[DFT (r2SCAN)] tetragonal Pt2NiMg (P4/mmm): occupation n_3d per Ni atom = 8.7, EF-referenced center of mass of the occupied Ni 3d partial DOS = -1.90 eV, occupation n_5d per Pt atom = 9.3, EF-referenced center of mass of the occupied Pt 5d partial DOS = -3.44 eV